Computed values

| Formula | System | Method | Remark | Result |
|---|---|---|---|---|
| low-cristobalite SiO2(101) with 4.9 single silanol groups per square nanometre | reaction O-AlMe(OiPr)* + OH → O-Al(OH)(OiPr)* + Me (ligand's substitution by a radical; following O-H* + AlMe2(OiPr) → O-AlMe(OiPr)* + CH4; the grafted Al is bonded to one O and one OH of the surface), 1.63 nm² surface cell | r2SCAN+rVV10 | not checked against measurements; a barrierless path may exist; an electron probably moves on adsorption; the saddle may be that of another motion; the surface has already gained unpaired spins | activation barrier relative to the adsorbed state 0.37 eV |
| 2×1-reconstructed clean Ge(001) | reaction SnH4(g) → SnH3* + H* (dissociative adsorption) at the two atoms of one dimer (bare Ge and bare Ge), 2.56 nm² surface cell | r2SCAN+rVV10 | this method missed its lab check on barriers; a barrierless path may exist | activation barrier relative to the adsorbed state 0.16 eV; TS energy vs. separated reactants -0.38 eV; backward reaction barrier 1.53 eV |
| Si3N4(0001) (β phase) covered by NH2 at 6.0 per nm² and NH at 6.0 per nm² | etch step (*N)HfF3 + HCl(g) → *NH + HfClF3(g) (HCl breaking the last Hf-N back bond; once the site has reacted with 2 HF; Hf in place of the reacting Si atom; the site also has a dative bond to *NH2), 1.50 nm² surface cell | r2SCAN+rVV10 | this method missed its lab check on barriers; a higher saddle may lie on the way | activation barrier relative to the adsorbed state 1.74 eV; ETS relative to the separated reactants 0.62 eV; ETS − E_products(ads) 2.22 eV; overall activation barrier including product desorption (maximum energy increase from any state to a subsequent one) 2.27 eV |